Calculated properties

- Pt₃S₂TeSe₃, freestanding sheet: PET-MAD-S 1.6 (machine-learned potential) E_mix (reference: Pt₃S₂Se₄ and Pt₃S₂Te₄ sheets of the same type) 4.808 meV/atom